First-principles data

When a platinum-for-aluminum substitution in aluminium nitride (charge +2, spin 1/2, about Cs symmetry, nucleus: Al with 4 N at 1.86 to 1.95 Å, 3.23 Å from the atom with the most spin, mean of 2 alike) is calculated with PBEsol on HSE06 geometries (remark: the isotropic part lacks core polarization), the isotropic hyperfine parameter a for ²⁷Al is 16.9 MHz and the ²⁷Al dipolar hyperfine coupling b (A<sub>∥</sub> = a<sub>iso</sub> + 2b) is 1.84 MHz.

When the vacancy-nitrogen pair (Vac<sub>Al</sub>–N<sub>O</sub>) in θ-aluminium oxide (charge 0, spin 1, on the Al site with 4 O at a mean 1.77 Å and the O site with 3 Al at a mean 1.83 Å, about Cs symmetry, nucleus: Al with 6 O at 1.84 to 2.02 Å, 2.64 Å from the atom with the most spin, mean of 2 alike) is calculated with DD-PBE0 on HSE06 geometries (remark: the isotropic part lacks core polarization), the isotropic hyperfine parameter a for ²⁷Al is 20.9 MHz and the ²⁷Al dipolar hyperfine coupling b (A<sub>∥</sub> = a<sub>iso</sub> + 2b) is 2.22 MHz.